Formula & Symmetry & Method & Formation energy from the elements [eV atom⁻¹] & expt. \\
\hline
2H-molybdenum disulfide & P63/mmc & r2SCAN+rVV10 & -0.99 & formation enthalpy = -0.951 eV/atom (298 K, crystalline, fluorine bomb calorimetry) \\
Zn4PtO6 & Immm & HSE06 hybrid DFT & -1.18 & - \\